Simulation summary

[r2SCAN+rVV10] methyl-functionalized amorphous SiO2 (model of SiOCH) with 2.8 Si-CH3/nm² and 1.4 OH/nm², reaction [CH3O3S]* + Ru(tmm)(CO)3 → [CH3O3S]Ru(tmm)(CO)2* + CO (Ru(tmm)(CO)3 = tricarbonyl(trimethylenemethane)ruthenium) at a full inhibitor layer of methanesulfonic acid (bound by MeSO3H + OH* → CH3SO3* + H2O; 0.7 per nm²), 1.45 nm² of surface per supercell (remark: an unconfirmed saddle; one patch of a glass that a learned potential made; the slab may have a lower form): transition-state Bader charge of the reacting O atom = -1.38 e, transition-state Bader charge of the reacting Ru atom = 0.87 e, transition-state Bader charge of the reacting C atom = 1.14 e
[PBEsol + Landauer transport] Σ57 (227)[1-10] symmetric tilt grain boundary in CsCl-type NiAl (remark: the same calculation in r2SCAN missed its lab check on pure metals' clean boundaries): area-normalized resistance = 0.498 fΩ m², average probability of electron reflection = 33.5 %, Landauer conductance per unit cross-sectional area = 0.6733 ×10¹⁵ S/m²
[r2SCAN + Boltzmann transport with a constant mean free path] AuCaIn2 (space group Cmcm), relaxed using the r2SCAN functional, a the shortest axis and b the longest (remark: this method missed its lab check): ordinary low-field Hall coefficient RH for B ∥ a at 295 K (negative for electrons) = -2.25 ×10⁻¹⁰ m³/C, weak-field ordinary Hall coefficient at 295 K with the magnetic field along the b axis = 3.01 ×10⁻¹⁰ m³/C, ordinary Hall resistivity per unit field ρH/B at 295 K for weak B along c (negative for electron-like conduction) = 2.50 ×10⁻¹⁰ m³/C, 295 K ordinary Hall coeff. (low field, avg. over directions, − for electrons, + for holes) = 1.08 ×10⁻¹⁰ m³/C
[r²SCAN] reduced-density amorphous InGaZnO4 (ρ = 5.53 g cm⁻³), O atom (neighbours Ga at 1.86 Å (which has 4 O), In at 2.10 Å (5 O), In at 2.10 Å (4 O); 2.46 Å from the defect) at interstitial H (charge 0; as H on metal; nearest metals Zn at 1.8 Å, In at 2.2 Å, In at 3.0 Å, Zn at 3.1 Å and Zn at 3.3 Å) (remark: a learned potential made the glass; the structure isn't a minimum in HSE06; this form is never the stable one in HSE06): ¹⁷O isotropic hyperfine coupling constant = -20.2 MHz, smallest-magnitude principal value of the ¹⁷O hyperfine tensor = -11.4 MHz, intermediate-magnitude principal component of the oxygen-17 hyperfine interaction = -11.5 MHz, principal value of A(¹⁷O) with the largest magnitude = -37.8 MHz
[HSE] zircon-type hafnium silicate, P(i) center, μi = μi(pure element) for every species (remark: a lower state may be missing; not checked against measurements): E_form (EF at midgap) = 6.42 eV, most stable charge state with the Fermi level at midgap = 3 e, charge-state +3 formation energy (EF at the VB maximum) = -4.40 eV, charge-state +1 formation energy (EF at the VB maximum) = 3.13 eV, charge-state -1 formation energy (EF at the VB maximum) = 11.85 eV, charge-state -3 formation energy (EF at the VB maximum) = 22.33 eV
[ωB97M-V//ωB97X-D3(BJ)] gas-phase ion-pair formation e⁻ + SiCl3(NHtBu) → SiCl2(NHtBu)⁺ + Cl⁻ + e⁻ (remark: not checked against measurements): 0 K thermochemical threshold energy = 7.79 eV
[r2SCAN-D4/SMD//B3LYP-D4 with no outer waters] coordination of the HO2⁻ anion to [Ru(HO2)2(H2O)4]⁺ in water to yield neutral [Ru(HO2)3(H2O)3] and release one H2O, ligand, in any protonation state: peroxide (remark: the same calculation in ωB97M-V/SMD missed its lab check; the method's mean absolute error on like measurements is 8.8 log units): log K for binding at 25 °C = 18.3
[RPBE//rev-vdW-DF2] CH3OH(ads) → CH2OH(ads) + H(ads) on the Mo(111) surface (remark: not checked against measurements): reaction energy at infinite separation of the adsorbed species = -0.07 eV
[GGA-PBEsol] In-doped wurtzite AlN with In on 50% of cation sites, unstressed, disorder represented by a single Al24In24N48 quasirandom cell (remark: the same calculation in r2SCAN+rVV10 missed its lab check): ordinary component of the high-frequency dielectric tensor, E ⊥ c = 6.09, high-frequency dielectric constant parallel to the c axis = 6.39
[r2SCAN+rVV10] polar orthorhombic (Pca21) HfO2 with Sc on 12.5% of the cation sites and Ta on 12.5% of the cation sites, stress-free, one quasi-random Hf24Sc4Ta4O64 cell, uniform polarization reversal with oxygen crossing the cation planes, through Pbcm (remark: not checked against measurements): ΔEsw (switching barrier) = 156.4 meV per formula unit, energy of the switched state relative to the initial state, with the dopant sites unchanged = 0.8 meV per formula unit, ½ΔP on switching, c-axis component = 68.3 μC/cm²
[r2SCAN on HSE06 geometries] cassiterite (tin dioxide), Fe(Sn) center, charge +1, spin 3/2, about D2h symmetry (remark: the ground state is unsure): spin population summed over all Fe atoms = 2.72 electrons, spin population summed over all O atoms = 0.26 electrons, spin population summed over all Sn atoms = 0.02 electrons
[HSE] a-Al2O3/a-InGaZnO4 interface with a nearby oxygen vacancy, 0.6 Å into the amorphous Al2O3 from interface 1, total charge 0, reaction: the O vacancy + H2 → 2 H on its cations (remark: one path at one site in one model; an end point may not be fully relaxed; may include a change elsewhere in the stack; its electrons have left the vacancy; not checked against measurements): reverse reaction barrier = 0.88 eV
[r2SCAN+rVV10//rev-vdW-DF2] the reaction CCHCHC(C)CHC* → CCHCHCCHC* + C* on Ir(111) (remark: not checked against measurements): reaction energy at infinite separation of the adsorbed species = -0.01 eV
[r2SCAN+rVV10] m-HfO2 (100) slab in vacuum (P21/c, 7 cation layers), without adsorbed species (remark: not checked against measurements; the k-mesh can miss a band edge): ionization potential (IP) at the face with the higher vacuum level = 7.52 eV, E_vac − E_VBM at the surface with the lower E_vac = 7.29 eV, depth of the conduction band minimum below the higher of the two surface vacuum levels = 3.33 eV, χ (surface with lower E_vac) = 3.10 eV, computed VBM–CBM gap (counting any surface states) = 4.19 eV
[HSE06 + Boltzmann transport with a constant relaxation time] AuHf (space group P4/nmm), geometry optimized at the r²SCAN level (remark: the same calculation in r2SCAN missed its lab check on Hall coefficients for a constant mean free path; a component's sign depends on the scattering that is assumed): ordinary low-field Hall coefficient RH for B ∥ a at 295 K (negative for electrons) = -0.519 ×10⁻¹⁰ m³/C, ordinary Hall resistivity per unit field ρH/B at 295 K for weak B along c (negative for electron-like conduction) = 1.92 ×10⁻¹⁰ m³/C, 295 K ordinary Hall coeff. (low field, avg. over directions, − for electrons, + for holes) = 0.293 ×10⁻¹⁰ m³/C
[a collision-limit estimate on r2SCAN-D4//PBE0-D3(BJ)] gas-phase reaction Se(SiH3)Cl → SeCl + SiH3 (remark: not checked against measurements): log₁₀ of the upper-bound high-pressure-limit rate coefficient in s⁻¹ at 200 °C = -13.6, log₁₀ of the upper-bound high-pressure-limit rate coefficient in s⁻¹ at 300 °C = -8.2, log₁₀ of the upper-bound high-pressure-limit rate coefficient in s⁻¹ at 400 °C = -4.5
[HSE06-D3(BJ)//r2SCAN+rVV10] amorphous Si3N4 with 4.3 F and 4.3 NH per nm², etch step (*N)2SiF2 + CH3F(g) → (*N)SiF3 + *N(CH3) (CH3F breaking the Si-N back bond; once the site has reacted with 1 HF), at the Si that starts bonded to F at 1.58, F at 1.58, N at 1.72 and N at 1.74 Å, whose 1.72 Å bond breaks, 1.16 nm² cell (remark: not checked against measurements; one patch of a glass that a learned potential made; one site of one small amorphous model; the surface is metastable, as it has a lower form): E_ads of the reactant (negative if bound) = -0.36 eV, E(product) − E(separated reactants) at the best site found = -1.25 eV
[r2SCAN on HSE06 geometries] wurtzite GaN (space group P63mc), Al on Ga's site next to interstitial N, charge 0, spin 1/2, about C1 symmetry, nucleus: Ga with 4 N at 1.91 to 1.96 Å, 4.42 Å from the atom with the most spin (remark: the isotropic part lacks core polarization; in a test radical the isotropic part was over 25% off the all-electron value): A_iso(⁶⁹Ga) = 15.3 MHz, b(⁶⁹Ga) (axial hf term, A∥ = a + 2b) = 1.55 MHz
[rev-vdW-DF2] pristine (111) facet of Cu, ordered monolayer of the thiol C18H38S (R-SH → RS* + ½ H2, R = octadecyl), coverage 4.55 molecules nm⁻², 1 per surface cell (remark: without the metal adatoms that real thiolates bind): number of gauche defects in the tails = 0 per cell, average number of molecule–surface bonds = 2 per molecule, mean d(S_mol–Cu_surf) = 2.29 angstrom
[DD-PBE0] interstitial H in amorphous In-Ga-Zn oxide (In:Ga:Zn = 2:2:1), Fermi level at the conduction band minimum, against ½H2 (remark: a learned potential made the glass; not checked against measurements): σ(E_f) over sites, q = +1 = 0.25 eV, site-to-site standard deviation of the defect formation energy (q = -1, hydride only for q = -1) = 0.41 eV
[HSE06 (relaxed in HSE06) + transition-state theory with r2SCAN prefactors] H_O in a-GaZnO (Ga:Zn = 5:1), averaged across sites (remark: a learned potential made the glass; not checked against measurements): lg(k/s⁻¹) at 100 °C of the lowest-barrier reaction turning metal-bound H into hydroxyl, q = +1 = -2.6, lg(k/s⁻¹) at 250 °C of the lowest-barrier reaction turning metal-bound H into hydroxyl, q = +1 = 1.8, lg(k/s⁻¹) at 400 °C of the lowest-barrier reaction turning metal-bound H into hydroxyl, q = +1 = 4.4
[r2SCAN+rVV10] 2D MoS2 (one monolayer thick) after swapping 2.9 S atoms per square nanometre for Cl, periodic surface cell, 1.40 nm² in area: broken backbonds per supercell = 0.0
[TASK] N on O's site near the interface of amorphous Al2O3 on amorphous InGaZn4O7, 6.4 Å into the amorphous InGaZn4O7 from interface 1 (remark: one site in one model; the glass itself may hold the carrier; includes a wider rearrangement of the stack; the same calculation in HSE06 missed its lab check): ε(+3/+2) − E_VBM, a-InGaZn4O7 = 0.65 eV, ε(+2/+1) − E_VBM, a-InGaZn4O7 = 0.59 eV, ε(+2/-1) − E_VBM, a-InGaZn4O7 = 0.49 eV, ε(+1/-1) − E_VBM, a-InGaZn4O7 = 0.44 eV
[transition-state theory with Eckart tunneling on PBE0-D3(BJ)//ωB97X-D3(BJ)] gas-phase reaction SiHCl3 + HN(CH3)2 → SiHCl2N(CH3)2 + HCl (remark: the same calculation in ωB97M-V missed its lab check on rates): log₁₀ of the second-order rate constant (cm³ molecule⁻¹ s⁻¹) in the infinite-pressure limit at 100 °C = -16.5, log₁₀ of the second-order rate constant (cm³ molecule⁻¹ s⁻¹) in the infinite-pressure limit at 200 °C = -16.1, log₁₀ of the second-order rate constant (cm³ molecule⁻¹ s⁻¹) in the infinite-pressure limit at 300 °C = -15.8, log₁₀ of the second-order rate constant (cm³ molecule⁻¹ s⁻¹) in the infinite-pressure limit at 400 °C = -15.6
[PBEsol + Boltzmann transport with a constant mean free path] K4P3 (space group Cmcm), relaxed using the r2SCAN functional, a the shortest axis and c the longest (remark: not checked against measurements; without dispersion, so weakly bound layers or chains may lie too far apart): transverse Lorentz-force magnetoresistance Δρ/ρ (mean over three axes, B × MFP = 100 T nm) = 0.40 %, transverse Lorentz-force magnetoresistance Δρ/ρ (mean over three axes, B × MFP = 1000 T nm) = 31 %, orbital Δρ∥/ρ0 averaged over three axes at Bℓ = 100 T·nm = 0.16 %, orbital Δρ∥/ρ0 averaged over three axes at Bℓ = 1000 T·nm = 7.7 %
[r²SCAN] Cu substituting for Ir at the Σ3 (112)[1-10] symmetric tilt grain boundary in IrAl with the CsCl structure, area per solute atom of 0.88 nm² (remark: not checked against measurements): segregation energy at the most stable site, relative to a substitutional site in bulk IrAl (negative = favorable segregation) = -0.54 eV
[HISS] hydrogen-occupied oxygen vacancy (one H) in a-In-Ga-Zn-O, metal atomic ratio In:Ga:Zn = 3:2:1 (remark: a learned potential made the glass; not checked against measurements; leaves out levels buried in the valence band; some of its traps are shallow in r2SCAN, and may ionise in a larger cell): site-to-site spread (SD) of the occupied defect Kohn-Sham eigenvalue, charge state -1 = 0.50 eV
[ωB97X-D3(BJ)] silylation channel of the gas-phase MoO2Cl2 + Si2H6 reaction leading to MoO2(SiH3)Cl + SiH3Cl: distance between the Mo and Cl atoms of the reacting bond in the first reactant = 2.24 angstrom, BO_Mayer(Mo–Cl) of the reacting bond in reactant 1 = 1.00, Hirshfeld charge of Mo in the first reactant = 0.89 e, length of the Si-Si bond of the second reactant that undergoes reaction = 2.33 angstrom, Si-Si Mayer bond order (reacting bond, second reactant) = 0.95, reaction-site Si charge in the second reactant from Hirshfeld population analysis = 0.2 e
[r²SCAN] cobalt disilicide (space group Fm-3m), fluorite structure, (001)[110] shear, other stress components relaxed (remark: the structure may change to another form before the highest stress; past the first instability in r2SCAN): bond distance r_Co–Si (bond with the largest elongation, shear strain 14.9%) = 2.374 angstrom, bond distance r_Co–Si (bond with the largest elongation, shear strain 15.8%) = 2.380 angstrom, bond distance r_Co–Si (bond with the largest elongation, shear strain 17.5%) = 2.394 angstrom, bond distance r_Co–Si (bond with the largest elongation, shear strain 21%) = 2.428 angstrom, bond distance r_Co–Si (bond with the largest elongation, shear strain 24.5%) = 2.464 angstrom, bond distance r_Co–Si (bond with the largest elongation, shear strain 28%) = 2.503 angstrom
[RPBE on r2SCAN+rVV10 geometries] Mo/o-Hf0.5Zr0.5O2/Mo stack in short circuit ((001)-oriented Pca2_1 film, (110)-oriented metal), 8 cation planes thick, ordered alloy, bcc Mo strained to fit the film, abrupt single-domain model, polarization counted from cubic fluorite, with 1/2 O removed for each outermost cation at its top interface, polarized toward the top interface (remark: not checked against measurements; includes any change in the interface's reconstruction): reduction energy of the stoichiometric interface (relative to O2 at 0 K, uncorrected) = 4.01 eV per O removed
[r2SCAN with HSE06 band edges] sinoite (disilicon dinitride oxide), Ag(Si) center: zero-phonon energy for electron capture at a centre of charge -1 = 3.57 eV, Franck–Condon shift for electron capture at charge -1 = 0.61 eV, avg. phonon energy (e⁻ capture at q = -1) = 101 meV, HR factor S, lower limit (e⁻ capture, charge state -1) = 6.0, classical barrier height Eb for radiationless electron capture at defect charge -1 = 3.63 eV, emission linewidth at room temperature for electron capture by the -1 charge state = 0.59 eV
[ωB97X-D3(BJ)] the gas-phase reaction HCl + SiH(OSiH3)3 → H2 + SiCl(OSiH3)3, second reactant: a molecular model of a hydride; surface modeled: silica: singlet TS entropy relative to isolated reactants (T = 298 K, p = 1 bar) = -153.2 J/(mol K), ZPE correction to the singlet barrier height measured from the isolated reactants = 5.4 kJ mol⁻¹